r2SCAN run on lithium ditungstate (P1̄), +1% (001) biaxial strain (remark: doubtful: two programs disagree under PBEsol) finished: m_h* (harmonic average over directions) = 4.962 m_0
PBEsol run on Ra2SrP2O8 (R-3m) finished: m_h* (harmonic average over directions) = 2.389 m_0
LDA run on GaIn₃Sc₂N₆ (Cm), -2.4% (001) biaxial strain finished: m_h* (harmonic average over directions) = 0.799 m_0
PBEsol run on In3AlN4 (Cm) finished: m_h* (harmonic average over directions) = 0.183 m_0
PBEsol run on Hf₂N₂S (P6₃/mmc) finished: m_h* (harmonic average over directions) = 0.423 m_0
PBEsol run on Al₂Ga₄P₅Sb (Cm) finished: m_h* (harmonic average over directions) = 0.202 m_0
PBE run on potassium calcium chloride (Pm3̄m) (remark: doubtful) finished: m_h* (harmonic average over directions) = 1.884 m_0
PBE run on KAuO2 (Cmcm), +2% uniaxial strain along [001], other dimensions held (remark: doubtful) finished: m_h* (harmonic average over directions) = 2.240 m_0, E_strain = 4.009 meV atom⁻¹